Crystal; Space group; Functional; Result
MoO3Cl; No. 1; r2SCAN+rVV10; "Mo 4d orbital occupancy per atom 3.3; Mo 4d-band center vs. VBM (occupied states) -4.71 eV; O 2p orbital occupancy per atom 4.7; O 2p-band center vs. VBM (occupied states) -3.03 eV; Cl 3p orbital occupancy per atom 4.8; Cl 3p-band center vs. VBM (occupied states) -2.38 eV"
Bi2Rh2Ca; No. 11; DFT (r2SCAN); "Rh 4d orbital occupancy per atom 8.6; band center ε_4d − E_F of occupied Rh states -2.20 eV; Bi 6s orbital occupancy per atom 1.7; band center ε_6s − E_F of occupied Bi states -11.46 eV; Bi 6p orbital occupancy per atom 3.4; band center ε_6p − E_F of occupied Bi states -3.45 eV"